Calculated properties

Sc6Hf4C8Bi in P2/m by DFT-r2SCAN → density 7.27 g/cm³, energy above competing phases 14 meV/atom, cohesive energy 6.78 eV/atom, states at Fermi level 0.16 per eV per atom